## Cl-exchanged α-quartz SiO<sub>2</sub>(0001) (9.7 geminal silanols per nm², 9.7 OH→Cl exchanges per nm²), one impact of a neutral 25 eV Ar atom, incident along the normal, on a line that passes 1.93 Å from Cl 0.7 Å above the top and 0.54 Å from O 1.4 Å below the top, slab at 0 K
r2SCAN molecular dynamics results
remark: not checked against measurements; a longer run might end differently; one trajectory, not a mean
relaxed depth of the retained Ar under the host's uppermost atom, negative when above: -3.2 Å
distance from the Ar that stays to the nearest Cl atom (after relaxing): 3.65 Å
count of broken slab bonds among the remaining atoms after relaxation: 0.00